Calculations on Be2Zn3Se4Te (R3m) (-3% biaxial strain in the (11-20) plane) with hybrid DFT (HSE06) yield a calculated bandgap energy of 2.56 eV.
With PBEsol+SOC, we obtain for Sr2CrO2Cl2 (I4/mmm) (remark: not the ground state) a maximum site-projected spin moment of 3.441 Bohr magnetons and a magnitude of the largest atomic orbital magnetic moment of 0.039 Bohr magnetons.
Calculations on PtAu5 (Cmmm) with BLYP yield a DOS near EF (about ±0.2 eV) of 0.307 states/eV per atom.
With HSEsol, we obtain for Pd5CdP (P4/mmm) (on the lattice of Pd5GaP) a DOS near EF (about ±0.2 eV) of 0.268 states/eV per atom.
With DFT (r2SCAN), we obtain for SnGe3Se2Te2 (R3m) (remark: doubtful: it includes the strain energy of another functional's geometry) a ΔHf of -0.14 eV atom⁻¹.
Calculations on Ga3PSb2 (I-4m2) (at 1 GPa) with PET-OMat-S (machine-learned potential) yield a mean atomic volume of 26.3 Å³/atom.
Calculations on PdPt2Sb2 (R-3m) with r²SCAN-L yield a DOS near EF (about ±0.2 eV) of 0.379 states/eV per atom.
Calculations on PbTi4O9 (C2) with DD-PBE0 yield a calculated Eg^dir of 4.689 eV.
Calculations on BaPdAs2 (Cmcm) with DFT (r2SCAN) (remark: without LO-TO splitting) yield a maximum zone-center phonon frequency (no LO-TO splitting) of 188 cm⁻¹.
Calculations on SnSi2O6 (Ima2) with DFT (PBEsol) yield a maximum zone-centre phonon frequency ω_max of the modelled cell of 1142 cm⁻¹.
Calculations on InAlGa2O6 (Cm) with DFT (PBEsol) yield a hole eff. mass (directional harmonic avg.) of 2.849 m_e, a Hill shear modulus of 65.33 GPa, a Hill Young's modulus EH of 172.1 GPa, a maximum zone-centre phonon frequency ω_max of the modelled cell of 728.2 cm⁻¹, a ΔE_mix vs. Cm InAl3O6 and Cm InGa3O6 of -0.144 meV atom⁻¹ and a ν_VRH of 0.317.
With HISS, we obtain for CuLu3Sb2Te2 (P-4m2) a mean atomic volume of 36.3 Å³/atom.
With MACE-MPA-0 (machine-learned potential), we obtain for Hf4CuGa (I422) a mean atomic volume of 19.2 Å³/atom.
With DFT (PBEsol), we obtain for NaAg2BiBr6 (R3) a calculated bandgap energy of 1.99 eV.
With DFT (PBEsol), we obtain for Ta6AlGe (Pm-3) a DOS near EF (about ±0.2 eV) of 1.268 states/eV per atom.
With HSE06+D3(BJ), we obtain for AsCl2Br (P1) (remark: without LO-TO splitting) a maximum zone-center phonon frequency (no LO-TO splitting) of 373 cm⁻¹.